Simulation summary

compound; space group; case; theory; remark; energy of substitution [eV]
InAlPAs; R3m, rhombohedral; selenium dopant on an arsenic site (SeAs), substituted fraction x = 1/7; MACE-MPA-0 (machine-learned potential); -; -0.27
rock-salt HfN; Fm-3m; O substituting for N, 1 in 27; SevenNet-l3i5 (machine-learned potential); -; -1.16
C15 LuFe2; Fd-3m; Ni substituting for Fe, 1 in 16; PET-OMat-S (machine-learned potential); -; -0.40
LaCuOSe; P4/nmm, tetragonal; lead dopant on a lanthanum site (PbLa), substituted fraction x = 1/8; SevenNet-l3i5 (machine-learned potential); -; 5.42
AgTlSe; Pnma, orthorhombic; chlorine dopant on a selenium site (ClSe), substituted fraction x = 1/8; MACE-MPA-0 (machine-learned potential); doubtful: it relaxed to a cell whose proportions differ from the given one's by over 8%; -0.52
SnGe9; R3m, rhombohedral; indium dopant on a tin site (InSn), substituted fraction x = 1/4; PET-OMat-S (machine-learned potential); -; 0.30
In3GaTeSe3; P3m1, trigonal; aluminum dopant on a gallium site (AlGa), substituted fraction x = 1/4; PBE+D3(BJ); doubtful; -0.19
Ga3PAs2; Imm2; S substituting for P, 1 in 5; PET-OMAD-S (machine-learned potential); -; -0.29
SnSi3; P-4m2, tetragonal; gallium dopant on a silicon site (GaSi) (next to 2 Si and 2 Sn), substituted fraction x = 1/24; DFT-PBEsol; doubtful: it includes the strain energy of another functional's geometry; 0.04
ZrTaTe4; P-3m1, trigonal; antimony dopant on a tantalum site (SbTa), substituted fraction x = 1/4; DFT-PBE; doubtful: it includes the strain energy of another functional's geometry; 0.93
geversite (PtSb2); -; cobalt dopant on a platinum site (CoPt), substituted fraction x = 1/8; DFT-PBEsol; -; 1.10
InGaAs2; P3m1; Ge substituting for Ga, under -1.5% of biaxial strain in the (0001) plane, 1 in 9; PET-MAD-S 1.6 (machine-learned potential); -; 0.95
Si2CGe; P3m1, trigonal; boron dopant on a carbon site (BC) (site 3 of 4), substituted fraction x = 1/12; DFT (r2SCAN); -; -1.06
6H-SiC; -; indium dopant on a silicon site (InSi) (site 3 of 3), substituted fraction x = 1/24; RPBE; doubtful: it includes the strain energy of another functional's geometry; 4.18
MgZn3S2Se2; P3m1, trigonal; copper dopant on a zinc site (CuZn) (next to 4 Se), substituted fraction x = 1/12; WC; doubtful: it includes the strain energy of another functional's geometry; 1.67
Sn3GeO8; Immm, orthorhombic; gallium dopant on a tin site (GaSn) (site 2 of 2), substituted fraction x = 1/6; DFT-PBE; -; 1.45
CdGa2GeN4; I-4, tetragonal; indium dopant on a cadmium site (InCd), 1-in-4 doping, with +1.5% equibiaxial strain parallel to (001); DFT (r2SCAN); doubtful: it includes the strain energy of another functional's geometry; 0.38
G-phase Ta6Ni16Si7; -; bismuth dopant on a silicon site (BiSi) (site 1 of 2), substituted fraction x = 1/7; PET-OMat-S (machine-learned potential); -; 4.65
Ca3PbF8; Pm-3m; S substituting for F, 1 in 16; MS2; doubtful: it includes the strain energy of another functional's geometry; 6.06
ThB6; Pm-3m, cubic; zirconium dopant on a thorium site (ZrTh), substituted fraction x = 1/4; DFT (r2SCAN); doubtful; 2.45
Li2InAlSe4; I-4; Hg substituting for Al, 1 in 4; DFT-PBEsol; -; 2.95
B19 TiPt; -; cobalt dopant on a platinum site (CoPt), substituted fraction x = 1/16; DFT (r2SCAN); doubtful: it includes the strain energy of another functional's geometry; 1.70
KBa2AsBr2; Amm2, orthorhombic; lutetium dopant on a barium site (LuBa), substituted fraction x = 1/8; DFT-PBEsol; doubtful: it includes the strain energy of another functional's geometry; 1.35
P; Cmce; As substituting for P, 1 in 24; PBEsol+D3(BJ); doubtful: it includes the strain energy of another functional's geometry; 0.21